{"formula": "Ga3AlP4", "sg": "P-43m", "case": "Ru on Al's site, an ordered alloy", "xc": "r²SCAN", "remark": "this charge state isn't settled", "distance from the Ru atom to its nearest neighbour, P (charge -1) [Å]": 2.30, "displacement of the Ru atom from the lattice site (charge -1) [Å]": 0.01}